DFT results

Task: estimate the r2SCAN result for tetragonal NaRuO2F2 in P-421m.
Answer: elastic shear modulus 30 GPa and Young modulus 82 GPa